First-principles data

Q: What does optB88-vdW//rev-vdW-DF2 give for the reaction Rh(MeCp)(chd)(g) + 15/2 H2(g) → Rh(s) + C6H6(g) + 6 CH4(g) (chd: 1,3-cyclohexadiene) (remark: this method missed its lab check, putting depositions too far uphill)?
A: The ΔE_rxn (electronic) is -6.82 eV, the Gibbs free energy change at 200 °C for gaseous reactants and products each at 1 bar is -5.34 eV, the Gibbs free energy change at 300 °C for gaseous reactants and products each at 1 bar is -5.25 eV and the Gibbs free energy change at 400 °C for gaseous reactants and products each at 1 bar is -5.13 eV.

Q: What does LDA give for La-substituted polar orthorhombic HfO2 with La on 6.25% of cation sites and 1.56% of the O sites vacant to compensate it (biaxially strained (-1%) (111) film, single Hf30La2O63 SQS, coherent polarization reversal by exchange of the polar and nonpolar spacer layers) (remark: not checked against measurements)?
A: The barrier height for polarization switching is 61.3 meV per formula unit, the E_reversed − E_initial (dopants fixed in place) is 32.3 meV per formula unit and the spontaneous polarization Ps (half the switched charge along c) is 53.1 μC cm⁻².

Q: What does r2SCAN with semicore states give for an O atom (bonded to 2 In and 1 Zn at 1.93 to 2.10 Å) in amorphous In-Zn mixed oxide with a molar In-to-Zn ratio of 1:3 (defect-free, melt-quenched sample 5) (remark: such values missed their lab check; a learned potential made the glass)?
A: The oxygen-17 quadrupolar coupling C_Q is 5.42 MHz.

Task: estimate the HSE06 result for tantalum in an interstitial position (Ta_i) in sapphire (Al2O3) (charge 0, spin 1/2, about C1 symmetry, nucleus: Al with 5 O at 1.79 to 2.05 Å, 2.31 Å from the atom with the most spin) (remark: the isotropic part lacks core polarization).
Answer: smallest-magnitude principal value of the ²⁷Al hyperfine tensor -34.3 MHz, aluminum-27 A-tensor principal value ranked second by magnitude -35.6 MHz and ²⁷Al principal hyperfine constant Aii (largest in magnitude) -36.7 MHz

Task: estimate the r2SCAN+rVV10 result for a lone Os ad-atom on Pt(100) (remark: this method missed its lab check on metal adatoms; the adatom is metastable, as it's lower once it enters or rearranges the surface).
Answer: atomic adsorption energy with respect to the isolated atom (negative means binding) -6.814 eV

Q: What does ωB97M-V//r2SCAN+rVV10 give for the reaction Zr(NH2)3* + F* → Zr vacancy + ZrF(NH2)3(g) at a top Zr atom (originally bonded to 6 F; already out on the surface, 6.4 Å from its lattice site) on fluorinated (-111) facet of m-ZrO2 carrying 18.0 F per square nanometre (reconstructed surface, 1.33 nm² cell) (remark: not checked against measurements; includes a rearrangement of the surface; the surface has many rebuilt forms, and lower ones may exist; the surface is metastable, as it has a lower form)?
A: The desorption energy of the volatile etch product is 4.36 eV.

Q: What does r2SCAN+rVV10 give for antipolar Pbca-Hf0.5Zr0.5O2 with 18.8% of the host cations replaced by thulium and 4.69% of the oxygen sites left vacant to compensate (zero external stress, random alloy modelled by one Hf13Zr13Tm6O61 SQS) (remark: a more distorted form of the stress-free antipolar phase is lower)?
A: The effective number of nearest neighbors of Tm is 6.6, the d_mean(Tm), bond length is 2.256 Å, the effective number of nearest neighbors of Hf is 6.6, the d_mean(Hf), bond length is 2.125 Å, the effective number of nearest neighbors of Zr is 6.5 and the d_mean(Zr), bond length is 2.143 Å.

Task: estimate the HSE06 ΔSCF on r2SCAN+rVV10 geometries result for a Zr atom (in C9H17N2Zr; bonded to H, 2 N and 6 C, and to 3 O of the surface) of the adsorbed product of the step O-H* + ZrCp(NMe2)3 → O-Zr(C5H5)(NMe2)2* + HNMe2 on (001)-oriented monoclinic HfO2 after surface hydroxylation (7.6 × 10¹⁴ OH/cm² in bridging sites) (adsorption density 0.95 nm⁻²) (remark: its lab check passed, but had no case like this; its calibration, in a metal, may not carry over; the product may have lower forms; less sure for a transition metal in a compound).
Answer: Zr 3d5/2 binding energy (referenced to the vacuum level of the adsorbate-free surface, calibrated to one measured line) 186.47 eV

Q: What does HSE06-D3//r2SCAN+rVV10 give for AlEt3 adsorbed on Si(100)-(2×1), with one F on each dimer atom (adsorbed without dissociation, 0.85/nm²) (remark: not checked against measurements; counts from the monomer, though the vapour can be largely dimers; at best metastable, as a reacted form is lower in r2SCAN+rVV10)?
A: The energy of adsorption, negative when adsorption is favorable is -0.68 eV.

Q: What does HSE06 give for the calcium-vacancy pair (CaGa–VN) in wurtzite GaN [P63mc] (global-minimum configuration found for each charge state) (remark: not checked against measurements)?
A: The relaxation volume in charge state 0 is 6.9 Å3, the formation energy sensitivity to equibiaxial tensile strain in the (001) plane for the defect with charge 0, ∂E_form/∂ε is -168 meV/%, the strain derivative of the defect formation energy for uniaxial stress along [100] (tensile strain positive), charge state 0, minimum over defect orientations is -73 meV/% and the strain sensitivity of the defect formation energy under [100] uniaxial tensile stress, signed maximum over orientations (q = 0) is -26 meV/%.

Task: estimate the HSE06 result for the oxygen vacancy with added NH near the interface of monoclinic HfO2(001) on amorphous SiO2 (6.2 Å deep in a-SiO2, measured from interface 1) (remark: one site in one model).
Answer: total spin magnetic moment (q = +1) 1 μ_B and Hirshfeld spin on the main spin-bearing atom, N, q = +1 0.70 μ_B

Q: What does r2SCAN+rVV10 give for the reaction O-SiH2I* + H2O2 → O-SiHI(OH)* + H2O (oxidant's insertion; following O-H* + SiH2I2 → O-SiH2I* + HI; the grafted Si is bonded to one O of the surface) on α-cristobalite SiO2(101) at a hydroxyl coverage of 4.9 nm⁻² (one OH per silanol Si) (simulation cell of area 1.63 nm²)?
A: The slab HOMO energy vs. vacuum before reaction is -7.12 eV and the slab ε_LUMO referenced to the vacuum level (before reaction) is -1.46 eV.

Task: estimate the HSE06 result for titanium in an interstitial position (Ti_i) in inverse spinel Zn2SnO4 [P4122] (remark: a lower state may be missing; less sure for a partly filled d or f shell; the host's gap may be too narrow; the guest may have taken a host atom's site; this method missed its lab check).
Answer: ε(4+/3+) − Ev 2.26 eV and Ec − ε(4+/3+) 1.05 eV

Q: What does detailed balance with unit sticking on r2SCAN+rVV10//rev-vdW-DF2 give for Al(CH3CH(CH2)CH3)2Cl adsorbed on Al-terminated Ni2Al3(10-11) (remark: the same calculation in rev-vdW-DF2 missed its lab check on binding energies)?
A: The log10 k_des (s⁻¹) at 200 °C is -3.5, the log10 k_des (s⁻¹) at 300 °C is 0.3 and the log10 k_des (s⁻¹) at 400 °C is 2.9.

Task: estimate the HSE06 on r2SCAN geometries result for an O atom (bonded to 3 In and 1 Zn; 1.79 Å from the defect) at interstitial H (charge +1; as a hydroxyl; nearest metals In at 2.3 Å, In at 2.5 Å, In at 2.6 Å, Zn at 2.7 Å and In at 2.8 Å) in amorphous oxide with a metal composition of In:Ga:Zn = 3:2:1 (remark: such values missed their lab check; a learned potential made the glass).
Answer: oxygen-17 quadrupolar coupling C_Q 2.90 MHz

Q: What does r2SCAN+rVV10 give for one O atom on free-standing monolayer h-BN with a single B vacancy whose 3 rim atoms are replaced by O (at its landing site)?
A: The harmonic wavenumber ν̃ of the highest-frequency guest mode (rigid membrane) is 698 cm-1, the 2nd highest harmonic vibrational frequency of the guest (sheet fixed) is 578 cm-1 and the ω_harm of the guest (3rd highest mode, frozen sheet) is 356 cm-1.